Calculated properties

crystal; space group; case; method; remark; volume per atom [Å³/atom]
ScGaO3; C2/m, monoclinic; -; SevenNet-l3i5 (machine-learned potential); -; 11.4
Ta2NbCrV2C4; Pm; -; revTPSS; doubtful; 11.3
Pb2ZnSe2Te; Immm, orthorhombic; -; MACE-MPA-0 (machine-learned potential); -; 27.9
KLaNb2O6; P4/mmm; -; PET-MAD-S 1.6 (machine-learned potential); -; 13.1
Ag3Bi2PS6; P-3m1, trigonal; -; PET-OMat-S (machine-learned potential); -; 21.0
PtPdSi2; Pmn21; +0.8% biaxial strain in the (001) plane; PET-OMat-S (machine-learned potential); -; 15.3
Ba2BiTaO6; P4/mmm, tetragonal; -; SevenNet-l3i5 (machine-learned potential); -; 16.3
Mg3ZnO4; Cmmm, orthorhombic; -; PBE; -; 9.7